DFT-PBEsol run on Y2InCu3O6 (C2/m) finished: calculated E_gap = 1.9 eV
DFT-PBEsol run on WMoSi4 (Cmmm), (100) surface plane, 6.8 Å film finished: calculated E_gap = 0.0 eV